Crystal & System & Method & Remark & ¹⁷O quadrupole coupling constant (C_Q) [MHz] \\
\hline
amorphous In-Ga-Zn oxide (In:Ga:Zn = 10:1:1) & O atom (bonded to 3 In and 1 Zn; 3.90 Å from the defect) at an O vacancy holding two H (charge +2; as one H on metal and a hydroxyl; the missing O was bonded to 2 Ga and 1 Zn; nearest metals Ga at 1.8 Å, Zn at 1.9 Å, Ga at 2.8 Å, Ga at 3.2 Å and In at 3.5 Å) & LAK on r2SCAN geometries & such values missed their lab check; a learned potential made the glass & 3.59 \\